Calculated properties

the Al vacancy on Al/Mo-terminated A15 Mo3Al(211), ideal cut, lowest-energy termination | DFT-PBEsol (remark: the same calculation in r2SCAN missed its lab check on pure metals' adatoms; its lowest form is Mo vacancy plus Mo on Al's site; a lower path may exist; this ideal face wouldn't be stable in equilibrium) | migration barrier (across [01-1]) 2.34 eV | activation energy of diffusion, formation plus migration (across [01-1], stoichiometric crystal at 300 °C) 3.95 eV | migration barrier counted from the lowest metastable state on its path (across [01-1]) 2.03 eV
amorphous Al2O3 with 7.2 OH per 100 Å² of surface, MoO2Cl2 adsorbed on a full inhibitor layer of hexafluoroacetylacetone (enol) (bound by Hhfac + OH* → C5HO2F6* + H2O; 2.7 per nm²), lateral cell area: 1.11 nm² | optB88-vdW//r²SCAN+rVV10 (remark: not checked against measurements; one patch of a glass that a learned potential made; the slab has a lower form) | molecular adsorption energy (negative if bound) -0.58 eV
amorphous In-Ga-Zn oxide (In:Ga:Zn = 4:2:3), In atom (bonded to 5 O; to 6 O without the defect; 2.46 Å from the defect) at an O vacancy holding one H (charge +1; as H on metal; the missing O was bonded to 2 In and 2 Ga; nearest metals Ga at 1.8 Å, Ga at 2.1 Å, In at 2.5 Å, In at 2.5 Å and Zn at 3.2 Å) | HSE06 on r²SCAN geometries (remark: such values missed their lab check, which had only other elements; a learned potential made the glass) | quadrupole coupling C_Q of ¹¹⁵In -134 MHz
O3≡Si• dangling bond near the SiO2/Si0.5Ge0.5(001) interface, with the Si0.5Ge0.5 pseudomorphically strained to Si, 3.6 Å into the amorphous SiO2 from interface 2, total charge 0, reaction: Si• + H2O → Si-OH + H | HISS (remark: one path at one site in one model; an end point may not be fully relaxed; more than one step, with one saddle converged; the path dips below its start; not checked against measurements) | forward barrier 0.59 eV
unsupported 5-cation-layer Hf0.5Zr0.5O2 (111) slab cleaved from the monoclinic P21/c phase, alternating Hf/Zr layers, 2 substitution(s) of 2 F for one O per 49 Å² cell on each side | one-shot HSE06 on r²SCAN+rVV10 orbitals and geometries (remark: not checked against measurements) | surface energy (mean of both faces, relative to the crystal and free HF and H2O at 0 K) 0.00 J/m2 | energy relative to the bulk monoclinic (P21/c) phase and free HF and H2O at 0 K -1.2 meV per cation | energy change from the bare film (per O replaced by 2 F, taking up HF and giving off H2O, negative if favorable) -1.984 eV | change in ionisation energy from the bare film (from the bulk band edge, mean of both faces) 1.21 eV
the gas-phase dissociation GeH3(OMe)⁻ → GeH2(OMe)⁻ + H | ωB97M-V//ωB97X-D3(BJ) (remark: not checked against measurements; the ion is at best metastable) | dissociation energy at 0 K 0.95 eV
amorphous In-Ga-Zn oxide (In:Ga:Zn = 2:1:1), O atom (bonded to 2 In, 1 Ga and 1 Zn; 2.53 Å from the defect) at interstitial H (charge -1; as H on metal; nearest metals Ga at 1.8 Å, In at 2.1 Å, Zn at 2.6 Å, Zn at 2.7 Å and In at 3.0 Å) | HSE06 on r²SCAN geometries (remark: such values missed their lab check; a learned potential made the glass; usually not the lowest form at this charge) | quadrupole coupling C_Q of ¹⁷O -1.51 MHz
gas-phase reaction SiMe2F2 → SiMe2F + F | a collision-limit estimate on PBE0-D3(BJ) (remark: not checked against measurements) | log10 of an upper bound on the high-pressure rate constant in s⁻¹ (200 °C) -54.3 | log10 of an upper bound on the high-pressure rate constant in s⁻¹ (300 °C) -41.8 | log10 of an upper bound on the high-pressure rate constant in s⁻¹ (400 °C) -32.9
monoclinic HfO2 [P21/c], C on O's site, on the O site with 4 Hf neighbours at a mean 2.20 Å, net spin 0 μB at charge 0 and 1 μB at charge -1 | DFT-r2SCAN (remark: one charge is never the lowest (negative U); the spin is unsure) | mass-weighted displacement ΔQ between the charge states (0/-1) 6.74 amu^½ Å | largest displacement of an atom between the charge states (0/-1) 0.69 Å
CH3 + O → CH2 + OH reaction with all species adsorbed on Rh(111) | rev-vdW-DF2 (remark: this method missed its lab check) | activation barrier from the separately adsorbed reactants 1.31 eV
Si3N4 with an amorphous structure, one He atom, bottleneck geometry for a single cell: centre to nearest atom of the empty glass 1.91 Å, ring composition 5 Si and 5 N, shortest guest–glass separation He···N 2.10 Å | r²SCAN+rVV10 (remark: not checked against measurements; a learned potential made the glass) | barrier to permeation (highest point of the easiest path through the glass, relative to the free gas) 1.50 eV | barrier to diffusion (highest point of the easiest path through the glass, relative to the lowest site) 1.44 eV | zero-point correction to the barrier to permeation 0.08 eV
GeH2F-GeH3 + HO2⁻ reaction (aqueous Ge-Ge oxidation, cluster model of Ge), stepwise oxidative pathway, 1 M etchant, 3 added explicit waters | ωB97M-V/SMD//B3LYP-D4 (remark: this method missed its lab check) | electronic energy of the reactant complex relative to the separated reactants -26.5 kJ/mol | electronic energy of the first transition state relative to the separated reactants (Ge-O forms and 2 H transfers) -18.8 kJ/mol | electronic energy of the intermediate relative to the separated reactants (adduct) -74.2 kJ/mol | electronic energy of the product complex relative to the separated reactants -447.2 kJ/mol
Si, Zn(i) defect, charge +1, spin 1/2, about Td symmetry, nucleus: Si with 4 Si at 2.36 to 2.42 Å and 1 Zn at 2.47 Å, 2.47 Å from the atom with the most spin, mean of 4 alike | DFT-HSE06 (remark: probably depends on the cell's size; the isotropic part lacks core polarization) | isotropic ²⁹Si hyperfine coupling a -52.4 MHz | axial ²⁹Si hyperfine coupling b (A∥ = a + 2b) 1.03 MHz
amorphous InGaZnO4 of low density (5.24 g/cm³), Ga atom (neighbours O at 1.83, 1.83 and 1.88 Å; nearest metal Ga at 3.14 Å; 1.73 Å from the defect) with the most spin in its sphere at an O vacancy (charge +1; the missing O was bonded to 2 Ga and 2 Zn; nearest metals Ga at 1.7 Å, Zn at 2.1 Å, Zn at 2.3 Å, Ga at 2.6 Å and Zn at 3.5 Å) | DFT-r2SCAN (remark: a learned potential made the glass; the structure isn't a minimum in HSE06; this form is never the stable one in HSE06) | net s spin on the atom (in its PAW sphere) 0.096 electrons | net p spin on the atom (in its PAW sphere) 0.102 electrons | net d spin on the atom (in its PAW sphere) 0.008 electrons
Mo(110) (clean surface), reaction MoCl5 → MoCl4* + Cl* at a full inhibitor layer of acetone (bound by acetone → C3H5O* + ½ H2; 4.6 per nm²), less one molecule per cell,, lateral cell area: 1.54 nm² | rev-vdW-DF2//r²SCAN+rVV10 (remark: not checked against measurements; from a constrained structure, not a true saddle; other bonds change too; the inhibitors move aside, over an unknown barrier) | transition-state energy (relative to the separated reactants) -3.19 eV | activation barrier (from the adsorbed state) 1.07 eV
interstitial W in amorphous Ta36Si14N50, atom relaxed after insertion at the largest voids, unweighted mean over sites | DFT-r2SCAN (remark: a learned potential made the glass) | Bader charge of W (at rest) 1.13 e | Bader volume of W (at rest) 14.9 Å³ | magnetic moment of W (at rest) 0.0 μB | distance from W to its nearest atom (at rest) 2.04 Å
process CdS(g) + e⁻ → Cd(g) + S⁺(g) + 2e⁻ | ωB97M-V//ωB97X-D3(BJ) (remark: not checked against measurements) | thermochemical threshold energy at 0 K 11.44 eV
4H-SiC [P63mc], (As(Si) + O(i)) complex, 4H polytype, charge 0, spin 1/2, on the quasi-cubic site of Si, about C1 symmetry, nucleus: Si with 4 C at 1.88 to 1.89 Å, 2.73 Å from the atom with the most spin | r²SCAN on HSE06 geometries (remark: this charge is never the stable one; probably depends on the cell's size) | net spin on the atom (in its Voronoi cell) 0.055 electrons
α-quartz SiO2(0001) with 9.7 geminal silanols per nm², adsorbed product of the step O-H* + HfCl4 → O-HfCl3* + HCl, coverage 0.70 per nm² | r²SCAN on r²SCAN+rVV10 geometries (remark: the product may have lower forms) | shift of the vacuum level by the adsorbate (relative to the adsorbate-free surface) 0.33 eV
anatase TiO2(001) hydroxylated to 4.7 terminal OH groups/nm², C atom (in C4H12N, which has no bond to the surface; bonded to 3 H and C) of reacted BuNH2 (turned into C4H12N (with H from the slab, with no bond to the surface)), surface coverage 0.78 nm⁻² | PBEsol ΔSCF on r²SCAN+rVV10 geometries (remark: the real surface's full reconstruction is left out; other products may be lower) | core-level C 1s binding energy (from the vacuum level of the adsorbate-free surface, calibrated to one measured line) 290.31 eV
MgO, Pb(Mg) defect, energetically preferred configuration in each charge state | DFT-HSE06 (remark: not checked against measurements) | transition level above valence band (+2/+1) 2.97 eV | pressure coefficient of the transition level's height above the valence band (+2/+1) 17 meV/GPa | pressure coefficient of the transition level's depth below the conduction band (+2/+1) 48 meV/GPa
gaseous GaMe2 | PBE0-D3(BJ) | Ga-C distance (centre to ligand) 1.987 Å | intrinsic atomic orbital charge on the central Ga 0.59 e | Bader charge on the central Ga 0.81 e
interstitial W in amorphous Ti35Al15N50, atom relaxed after insertion at the largest voids, unweighted mean over sites | PBEsol on r²SCAN geometries (remark: the same calculation in r2SCAN missed its lab check; a learned potential made the glass; other atoms move most in some hops; single hops understate the barrier to diffusion) | barrier of the easiest single hop 2.31 eV | solution energy at the easiest hop's saddle (against bulk W) 3.46 eV
an isolated pair of neutral Be and Ru atoms, lowest electronic state found, classical scattering by the repulsive part of the potential, by centre-of-mass energy | scalar-relativistic r²SCAN (remark: not checked against measurements) | momentum-transfer cross section (at 100 eV) 2.14 Å² | momentum-transfer cross section (at 300 eV) 1.19 Å² | momentum-transfer cross section (at 1000 eV) 0.534 Å² | momentum-transfer cross section (at 3000 eV) 0.223 Å²
NiAl (110), bare, reaction MoO2Cl2 → MoOCl2* + O*, lateral cell area: 0.92 nm² | rev-vdW-DF2//r²SCAN+rVV10 (remark: not checked against measurements; other bonds change too) | reaction energy (from the separated reactants to the adsorbed products) -1.75 eV
InAs, Y(In) defect, electrically neutral | DFT-r2SCAN | displacement of Y from the lattice site 0.00 Å
neutral He atom interacting with a neutral Mg atom in vacuum, lowest electronic state found, relative to the separated-atom limit | scalar-relativistic LDA (remark: not checked against measurements) | interaction energy (1.2 Å apart) 4.828 eV | interaction energy (1.3 Å apart) 3.407 eV | interaction energy (1.4 Å apart) 2.485 eV | interaction energy (1.5 Å apart) 1.867 eV | interaction energy (1.6 Å apart) 1.437 eV | interaction energy (1.8 Å apart) 0.891 eV
hexafluorobutadiene adsorbed on bare Pt(111), undissociated, 0.94 molecules/nm² | rev-vdW-DF2 (remark: the same calculation in r2SCAN+rVV10 missed its lab check) | adsorption energy (negative if bound) -2.86 eV
V_O with added H near the a-HfO2/a-InGaZnO4 interface, 1.0 angstroms inside the InGaZnO4 (amorphous) from interface 1 | DFT-r2SCAN (remark: one site in one model; includes a wider rearrangement of the stack; a lower structure may be missing; the passivant doesn't stay bonded at the defect; not checked against measurements) | passivation reaction energy (negative if exothermic) exchanging atoms with H2 molecules (Fermi level at mid-gap of amorphous InGaZnO4) -1.79 eV
gaseous Si(CH2tBu)F3, name: trifluoro(neopentyl)silane | B2GP-PLYP-D3(BJ)//ωB97X-D3(BJ) (remark: not checked against measurements; the ion is at best metastable) | anion vertical detachment energy 1.65 eV
near-interface N vacancy in SiO2/Si3N4, layer: amorphous Si3N4, distance from interface 1: 1.8 Å, bonded atoms: 3 Si | DFT-HSE06 (remark: one site in one model) | net spin moment (charge state -1) 0.00 μB | shortest distance across the vacancy, Si-Si (charge state -1) 2.49 Å
clean InP(110), reaction Ga (adatom) + In (top layer) → Ga (top layer) + In (adatom) (an adatom's exchange into the top layer), 1.47 nm² cell | r²SCAN+rVV10 (remark: not checked against measurements) | activation barrier 1.02 eV | reverse barrier 1.50 eV